First-principles data

zircon-type ScPO4 (space group I4_1/amd, #141), temperature: 300 by Boltzmann equation in r²SCAN => mean lattice thermal conductivity at 300 K by the Boltzmann equation in r2SCAN 16.87 W/(m K), lattice thermal conductivity in r2SCAN at 300 K in the worst direction 14.2 W/(m K), ratio of the best direction's lattice thermal conductivity to the worst's at 300 K by the Boltzmann equation in r2SCAN 1.55, mean width of the phonons, as a share of their frequency, at 300 K by the Boltzmann equation in r2SCAN 1.10 %, share of the lattice thermal conductivity that is tunnelling between modes at 300 K by the Boltzmann equation in r2SCAN 4.00 %
ZnBe2Se3 (space group Imm2, #44), temperature: 300, grain: 20 by Boltzmann equation in r²SCAN+rVV10 => mean lattice thermal conductivity at 300 K by the Boltzmann equation in r2SCAN 24.79 W/(m K), lattice thermal conductivity in its worst direction at 300 K by the Boltzmann equation in r2SCAN 21.04 W/(m K), ratio of the best direction's lattice thermal conductivity to the worst's at 300 K by the Boltzmann equation in r2SCAN 1.43, mean width of the phonons, as a share of their frequency, at 300 K by the Boltzmann equation in r2SCAN 0.49 %, share of the lattice thermal conductivity that is tunnelling between modes at 300 K by the Boltzmann equation in r2SCAN 0.51 %, mean lattice thermal conductivity in r2SCAN with dispersion forces at 300 K in grains of 20 nm 4.8 W/(m K)
Sc3Al5O12 (space group R3, #146), temperature: 300 by Boltzmann equation in r²SCAN => mean lattice thermal conductivity at 300 K by the Boltzmann equation in r2SCAN 11.64 W/(m K), lattice thermal conductivity in r2SCAN at 300 K in the worst direction 11.4 W/(m K), ratio of the best direction's lattice thermal conductivity to the worst's at 300 K by the Boltzmann equation in r2SCAN 1.06, mean width of the phonons, as a share of their frequency, at 300 K by the Boltzmann equation in r2SCAN 1.33 %, share of the lattice thermal conductivity that is tunnelling between modes at 300 K by the Boltzmann equation in r2SCAN 6.75 %
Ba2CdTe3 (space group Pnma, #62), temperature: 300 by Boltzmann equation in r²SCAN+rVV10 => mean lattice thermal conductivity at 300 K by the Boltzmann equation in r2SCAN 1.03 W/(m K), lattice thermal conductivity in its worst direction at 300 K by the Boltzmann equation in r2SCAN 0.78 W/(m K), ratio of the best direction's lattice thermal conductivity to the worst's at 300 K by the Boltzmann equation in r2SCAN 1.75, mean width of the phonons, as a share of their frequency, in r2SCAN with dispersion forces at 300 K 2.1 %, share of the lattice thermal conductivity that is tunnelling between modes in r2SCAN with dispersion forces at 300 K 14 %